1. glassy Zn₂SiO₄, reaction Si-O + NH3 → Si-NH2 + H-O of one molecule with one Si-O bond, at one 1.65 Å bond picked for a low product, with the attacked Si bonded to 4 O, and the leaving O to 1 Si and 2 Zn at angles of 119° and 123° to the bond, before the molecule comes: r²SCAN+rVV10 (remark: a learned potential made the glass) Bader charge of the attacked Si 3.22 e, Bader charge of the leaving O -1.48 e
2. gas-phase dissociation Co(NH2)(cod) → Co(cod) + NH2, cod: 1,5-cyclooctadiene: B2GP-PLYP-D3(BJ)//ωB97X-D3(BJ) (remark: not checked against measurements; spin-contaminated) bond dissociation energy at 0 K 3.17 eV
3. an antiparallel bilayer of GaSe-type InS on ZrSe2 in AbC BaaB stacking, sites lettered from the bottom, anions in capitals, strained to a common lattice: HSE06 on r²SCAN+rVV10 geometries (remark: not checked against measurements) valence band maximum relative to the vacuum above (at Γ) -6.326 eV, share of the valence band maximum on layer 1 from the bottom 100 %, share of the valence band maximum on layer 2 from the bottom 0.00 %, conduction band minimum relative to the vacuum above (at M) -5.028 eV, share of the conduction band minimum on layer 1 from the bottom 99 %, share of the conduction band minimum on layer 2 from the bottom 1 %
4. amorphous In-Ga-Zn oxide (In:Ga:Zn = 1:4:1), Ga atom (neighbours O at 1.84, 1.87 and 1.93 Å; H at 1.58 Å; nearest metal In at 3.05 Å; 1.58 Å from the defect) at an O vacancy holding one H (charge +1; as H on metal; the missing O was bonded to 1 In, 2 Ga and 1 Zn; nearest metals Ga at 1.8 Å, In at 2.3 Å, Ga at 2.8 Å, Zn at 2.9 Å and Zn at 3.2 Å): r²SCAN (remark: such values missed their lab check; a learned potential made the glass) quadrupole coupling C_Q of ⁷¹Ga -17.5 MHz, field-gradient asymmetry η 0.86
5. 4H-SiC(0001), with one OH on each top Si atom, ordered monolayer of the aminosilane C14H16F17NSi (O-H* + R-SiMe2(NMe2) → O-SiMe2R* + HNMe2, R = 1H,1H,2H,2H-perfluorodecyl), 2.04 molecules per nm², 1 per cell: BEEF-vdW on rev-vdW-DF2 geometries (remark: not checked against measurements; on the hexagonally stacked one of this polytype's two terraces; the reference surface relaxed to a lower form) reaction energy per molecule (from the uncoated surface and the gas, negative if favourable) -0.92 eV
6. [Mg(SO₄)(OH)(H₂O)₄]⁻(aq), octahedral, singlet, ligand bound by 1 sulfuryl O; ligand, in any protonation state: sulfate: ωB97M-V/SMD//B3LYP-D4 with 12 explicit outer waters total intrinsic atomic orbital charge on the outer waters -0.30 e
7. fluorinated m-ZrO₂(1̄11), F areal density 18.0 × 10¹⁴ cm⁻², reaction Zr(OiPr)2* + F* + iPrOH(g) → Zr(OiPr)3* + HF(g) at a top Zr atom (originally bonded to 6 F; already out on the surface, 6.4 Å from its lattice site), 1.33 nm² supercell with the surface rebuilt: RPBE//r²SCAN+rVV10 (remark: not checked against measurements; includes a rearrangement of the surface; the surface has many rebuilt forms, and lower ones may exist; the surface is metastable, as it has a lower form) reaction energy of the ligand's uptake 0.56 eV
8. Ga-Zn-O in the amorphous phase (Ga:Zn at. ratio 1:5), Zn atom (bonded to 4 O; to 5 O without the defect; 2.40 Å from the defect) at an O vacancy (charge 0; the missing O was bonded to 5 Zn; nearest metals Zn at 1.9 Å, Zn at 2.0 Å, Zn at 2.1 Å, Zn at 2.4 Å and Zn at 2.6 Å): HSE06 on r²SCAN geometries (remark: such values missed their lab check; a learned potential made the glass) quadrupole coupling C_Q of ⁶⁷Zn -18.0 MHz
9. bare Ru(0001), band of the torsion of CH3 bonded to three Ru (mixed with the rock of CH3 bonded to three Ru; one mode per cell) at the reacting site after the step InMe3 → InMe2* + Me*, 1.0 nm² cell: rev-vdW-DF2 (remark: such values missed their lab check in r2SCAN+rVV10; the product may have lower forms) harmonic wavenumber 457 cm-1
10. fluorinated wurtzite ZnO(101̄0) with 11.9 F per nm², surface O atom (bonded to 3 Zn; 2.8 Å below the adsorbate-free surface's top heavy atom; one of 2 alike) beside reacted SiHCl3 (split into Cl2HSi (on O) and Cl (on Zn)), adsorbate coverage of 0.75 per nm²: PBEsol ΔSCF on r²SCAN+rVV10 geometries (remark: its lab check passed, but had no case like this; the surface is metastable, as it has a lower form; other products may be lower) core-level O 1s binding energy (from the vacuum level of the adsorbate-free surface, calibrated to one measured line) 536.33 eV, core-level O 1s binding-energy shift (relative to the substrate's own line) -0.87 eV
11. hydroxylated bixbyite Y₂O₃(111) surface with 3.1 bridging OH groups per nm², C atom (in CHO2; bonded to H and 2 O) of reacted HCOOH (split into CHO2 (on Y) and H (on O)), adsorbate coverage of 0.52 per nm²: PBEsol ΔSCF on r²SCAN+rVV10 geometries (remark: not checked against measurements; other products may be lower; less sure, as electrons probably drifted into a level that the hole pulls down) core-level C 1s binding-energy shift (relative to C bonded to H and 2 O in gaseous HCOOH) -3.10 eV
12. the reactant complex of the gas-phase abstraction Si(OCH3)4 + O → Si(OCH2)(OCH3)3 + OH, triplet: r²SCAN-D4//ωB97X-D3(BJ) (remark: not checked against measurements) enthalpy at 298 K relative to the separated reactants -13.3 kJ/mol